monoclinic ReMoVSe5Te (Cm) by rev-vdW-DF2 → calculated band gap 0.6 eV
tetragonal RuNi2Pt2Pd (P4/mmm), (001)-plane biaxial strain: -1% by DFT (PBEsol) → volume 13 Å³ per atom
tetragonal TiNi2Pt (P4/mmm), (001)-plane biaxial strain: +3% by N12 → volume 13 Å³ per atom
orthorhombic NiCoSe3 (Cmc21) by DFT (PBEsol) → density of states within about 0.2 eV of the Fermi level 0.689 states/eV per atom